hydroxylated α-Al₂O₃(0001) with a bridging OH density of 15.3 nm⁻², band of the symmetric N-C stretch of CH3 bonded to N (mixed with the bend of OH bonded to two Al; rock of CH3 bonded to N; one mode per cell) at the reacting site before the step O-H* + O-SiMe2(NMe2)* → (O)2SiMe2* + HNMe2 (earlier: SiMe2(NMe2)2 binds at O-H and loses NMe2 as HNMe2), cell area 1.4 nm² by r2SCAN+rVV10 (remark: such values missed their lab check in r2SCAN+rVV10) => harmonic wavenumber 981 cm-1
(0001) surface of β-Si₃N₄ bearing 6.0 NH₂ and 6.0 NH per square nanometer, band of the rock of CH3 bonded to N (the 2nd highest in wavenumber of 3 such; one mode per cell) at the reacting site after the step N-Hf(NH2)(NMe2)2* + NH3 → N-Hf(NH2)2(NMe2)* + HNMe2 (earlier: Hf(NMe2)4 binds at N-H and loses NMe2 as HNMe2, then NH3 replaces the grafted group's NMe2 with NH2, releasing HNMe2), cell area 1.5 nm² by DFT (PBEsol) (remark: such values missed their lab check in r2SCAN+rVV10; another conformer than in r2SCAN+rVV10; the product may have lower forms) => harmonic wavenumber 1099 cm-1
a-SiO₂ surface at a coverage of 4.1 OH/nm², gain peak (mostly the wag of CH2 bonded to C and N) in the infrared difference spectrum (after less before, reacting groups only, field normal to the surface, 20 cm-1 line width) of the step O-H* + (O)2Hf(NEtMe)2* → (O)3Hf(NEtMe)* + HNEtMe (earlier: Hf(NEtMe)4 binds at O-H and loses NEtMe as HNEtMe, then the grafted group loses NEtMe as HNEtMe to another O-H), cell area 1.5 nm² by r2SCAN+rVV10 (remark: such values missed their lab check in r2SCAN+rVV10; one small patch, and a learned potential made the glass; the product may have lower forms) => harmonic wavenumber 1380 cm-1
a-InGaZnO₄ surface at a coverage of 6.9 OH/nm², band of the antisymmetric Al-C stretch of CH3 bonded to Al (mixed with the skeletal bend at Al bonded to two C and two O; one mode per cell) at the reacting site before the step O-H* + O-AlMe2* → (O)2AlMe* + CH4 (earlier: AlMe3 monomer binds at O-H and loses Me as CH4), cell area 1.2 nm² by rev-vdW-DF2 (remark: such values missed their lab check in r2SCAN+rVV10; one small patch, and a learned potential made the glass) => harmonic wavenumber 663 cm-1
pristine Ta(110) slab, band of the bend of CH bonded to two C and Ru (mixed with the C-C stretch of CH bonded to two C and Ru; the 3rd highest in wavenumber of 6 such; 2 modes per cell) at the reacting site after the step RuCp2 → Ru(C5H5)* + C5H5*, cell area 1.2 nm² by r2SCAN+rVV10 (remark: such values missed their lab check in r2SCAN+rVV10; the product may have lower forms) => harmonic wavenumber (intensity-weighted mean) 1068 cm-1
otherwise hydrogen-terminated Si(110) surface, band of the bend of SiH bonded to Ge and two Si (mixed with the bend of SiH bonded to three Si; 3 modes per cell) beside the reacting site before the step SiH2Cl2(g) → SiHCl2* + H* (at two bonded surface atoms (bare Ge and bare Ge)), cell area 1.3 nm² by DFT (PBEsol) => harmonic wavenumber (intensity-weighted mean) 590 cm-1
orthorhombic HfO₂ (hafnium dioxide) (Pca2₁, #29), Si-Si pair (SiHf–SiHf), charge -2, C1 symmetry, local vibrational mode: the 3rd highest of 7 by DFT (r2SCAN) (remark: its lab check passed, but had no case like this) => harmonic wavenumber 885 cm-1, harmonic wavenumber (³⁰Si in place of ²⁸Si at both of the defect's Si) 879 cm-1
pristine Ir(111) slab, band of the up-and-down vibration of H bonded to three Ir (mixed with the in-plane vibration of H bonded to three Ir; one mode per cell) at the reacting site before the step SiH3* → SiH2* + H* (earlier: SiH4 dissociates at its bond to H), cell area 1.0 nm² by rev-vdW-DF2 (remark: such values missed their lab check in r2SCAN+rVV10; one H had left the Si atom beforehand, which the equation doesn't show) => harmonic wavenumber 1294 cm-1
Ru(0001) with a (2×2) O adlayer at quarter-monolayer coverage in hcp hollows, band of the C-C stretch of CH bonded to two C and Pt (mixed with the bend of CH bonded to two C and Pt; antisymmetric deformation of CH3 bonded to Pt; the highest in wavenumber of 4 such; one mode per cell) at the reacting site after the step Pt(MeCp)Me3 → C9H15Pt* + H* (Pt(MeCp)Me3 dissociates at a C-H bond of the ring's methyl), cell area 1.0 nm² by DFT (PBEsol) (remark: such values missed their lab check in r2SCAN+rVV10; the product may have lower forms) => harmonic wavenumber 1412 cm-1
NH₂/H-terminated GaN(101̄0) (one NH₂ on each surface Ga, one H on each surface N), band of the rock of NH2 bonded to Ga and Hf (one mode per cell) at the reacting site after the step N-H* + HfCl4 → N-HfCl3* + HCl, cell area 1.0 nm² by r2SCAN+rVV10 (remark: the product may have lower forms) => harmonic wavenumber 594 cm-1, harmonic wavenumber with D in place of H 462 cm-1
sinoite (disilicon dinitride oxide), O-B pair (ON–BSi), charge 0, C1 symmetry, local vibrational mode: the 2nd highest of 2, in a phonon gap by RPBE at r2SCAN's lattice (remark: its lab check passed, but had no case like this; may lie within the host's longitudinal optical band) => harmonic wavenumber 799 cm-1
monoclinic zirconium oxide (P2₁/c, #14), La-C pair (LaZr–CO), charge +3, at a 3-fold site of O, C1 symmetry, local vibrational mode: the 2nd highest of 3, an asymmetric O-C-O stretch by RPBE at r2SCAN's lattice (remark: its lab check passed, but had no case like this; the structure may be metastable in r2SCAN) => harmonic wavenumber 1178 cm-1